Simulation summary

Ba₂₄Hf₅ReO₃₆ (P-3)
functional: r²SCANh
formation energy: -3.04 eV/atom

pseudobrookite Sc₂TiO₅
functional: r²SCAN+rVV10
formation energy: -3.70 eV/atom